The V_Al–O complex in Ti2AlC (space group #194) was studied in r2SCAN+rVV10 on rescaled r2SCAN geometries (remark: not checked against measurements), where its log₁₀(N_vac/N_host) for a trapped O fraction of 0.5 at T = 100 °C equals -8.2, its log₁₀(N_vac/N_host) for a trapped O fraction of 0.5 at T = 400 °C equals -5.0 and its log₁₀(N_vac/N_host) for a trapped O fraction of 0.5 at T = 800 °C equals -3.5.

A substitutional Al impurity at the Ti site in rutile TiO2 (charge +1, spin 1, about Cs symmetry, nucleus: O with 1 Al at 1.95 Å and 2 Ti at 2.15 Å, with the most spin, mean of 2 alike) was studied in HSE06 hybrid DFT, where its principal component of A(¹⁷O) with the smallest absolute value equals 38.9 MHz, its ¹⁷O principal hyperfine coupling constant (middle by magnitude) equals 39.9 MHz, its principal component of A(¹⁷O) with the largest absolute value equals -156 MHz and its core-polarisation term of the isotropic ¹⁷O HFCC equals 55.5 MHz.

Within RPBE//rev-vdW-DF2, Al(CH3)2 adsorbed on Al-terminated Al3Ti(110) (remark: the same calculation in rev-vdW-DF2 missed its lab check; some starts fell apart, so it may be short-lived) is found to have a ΔE_f (vs. Al(s), CH4(g), H2(g)) of 1.04 eV.

The reaction Si-O + NH3 → Si-NH2 + H-O of one molecule with one Si-O bond in amorphous SiO2 with one OH group per six Si atoms (Si36O75H6 model) (at one 1.63 Å bond picked for a low transition state, with the attacked Si bonded to 4 O, and the leaving O to 2 Si at an angle of 138° to the bond) was studied in r2SCAN on r2SCAN+rVV10 geometries (remark: the same calculation in r2SCAN+rVV10 missed its lab check on reaction energies; the glass is a bond-switching model), where its reaction energy relative to the gas-phase molecule and the pristine glass (negative = exothermic) equals 0.21 eV.

Within HSE06 + one-dimensional multiphonon theory, a substitutional Pt impurity at the Si site in β-Si3N4 (space group #176) (net spin 0 μB at charge -2 and 1 μB at charge -3) (remark: the spin is unsure; the repulsion is overstated; depends on where the coupling is taken; such values missed their lab check badly, and real capture can be far faster) is found to have an electron capture cross section by direct multiphonon emission at 300 K for the defect in charge state -2 of 6.8e-23 cm², an electron capture cross section by direct multiphonon emission at 150 K for the defect in charge state -2 of 1.5e-24 cm², an electron capture cross section by direct multiphonon emission at 450 K for the defect in charge state -2 of 5.1e-22 cm², a nonradiative electron capture coefficient at 300 K, direct multiphonon emission, for a center initially in charge state -2 of 9.4e-16 cm³/s and an activation energy of the electron capture cross-section near 300 K, charge state -2 of 0.13 eV.

gaseous W(CO)3(PF3) (name: tricarbonyl(trifluorophosphine)tungsten) was studied in ωB97M-V//ωB97X-D3(BJ) (remark: not checked against measurements), where its adiabatic ionization energy (AIE) equals 7.90 eV.

the aqueous half-reaction [Au(OH)(H2O)3]²⁺ + 2 e⁻ ⇌ [Au(OH)(H2O)] + 2 H2O was studied in PBE0-D3(BJ)/SMD//B3LYP-D4 with 12 explicit outer waters (remark: the method's mean absolute error on like measurements is 0.19 V), where its standard-state reduction potential referenced to SHE equals 1.26 V.

Within LAK on r2SCAN geometries, an O atom (bonded to 1 Ga and 3 Zn at 1.89 to 2.06 Å) in amorphous Ga-Zn-O with Ga:Zn = 1:2 (defect-free, quenched sample 1) (remark: such values missed their lab check; a learned potential made the glass) is found to have a ¹⁷O quadrupole coupling C_Q (eQV_zz/h) of -2.46 MHz.